Q: What does GGA-PBEsol give for a (101) superlattice of rutile TiO2 and GeO2 (1 and 3 cation planes in turn, stress-free) (remark: not checked against measurements)?
A: The energy relative to 0.25 rutile TiO2 + 0.75 rutile GeO2 is 64.0 meV per formula unit.